Computed values

formula; space group; system; method; remark; substitution energy E_sub [eV]
titanium disilicide; P3_212; tin-on-silicon substitution, 1 in 18; r2SCAN+SOC; doubtful: it includes the strain energy of another functional's geometry; 1.30